| crystal | space group | theory | unscreened plasma energy of free electrons [eV] | lowest plasmon [eV] | sunlight absorbed by an opaque piece [%] | daylight through a 10 nm film [%] | mean interband ε2 from 800 to 2500 nm |
|---|---|---|---|---|---|---|---|
| NdOs4Sb12 | Im-3 | r2SCAN | 1.89 | 16.65 | 53 | 22 | 9.6 |